the study of a defect in HSE06 (with r2SCAN's lattice and size correction) predicts that Sb at the Ti position (Sb$_{\mathrm{Ti}}$) in Ca$_{2}$TiGeO$_{6}$ (P2$_{1}$/c) has a HSE06 antimony donor ionization energy of 0.62 eV, a defect acceptor charge transition level (CTL) relative to E$_{V}$ from the HSE06 hybrid functional of 4.60 eV and a HSE06 trap depth of the deepest defect level, relative to the nearest band edge of 0.62 eV.
the study of a defect in HSE06 (with r2SCAN's lattice and size correction) predicts that Sb at the Hf position (Sb$_{\mathrm{Hf}}$) in orthorhombic perovskite SrHfO$_{3}$ (Pnma) has a HSE06 antimony donor ionization energy of 1.54 eV, a defect acceptor charge transition level (CTL) relative to E$_{V}$ from the HSE06 hybrid functional of 4.32 eV and a HSE06 trap depth of the deepest defect level, relative to the nearest band edge of 1.54 eV.